Simulation summary

We ran r2SCAN on TiP [P63/mmc] and found that its density is 4.23 g/cm³, its energy above competing phases is -177 meV/atom, its cohesive energy is 5.35 eV/atom and its states at Fermi level is 0.39 per eV per atom. Measurements on it find a density of 4.08 g/cm³ (crystal or theoretical maximum density).
When orthorhombic HfNa₂O₃ [Pnma, No. 62] is calculated with r2SCAN, the density is 5.43 g/cm³, the energy above competing phases is 168 meV/atom and the cohesive energy is 5.55 eV/atom.